formula  space group  method  cell volume per atom [Å³ per atom]
Mg2SSe  Cm  DFT-PBEsol  24.3
TiNiCu2Al8  P422  DFT-PBEsol  15.1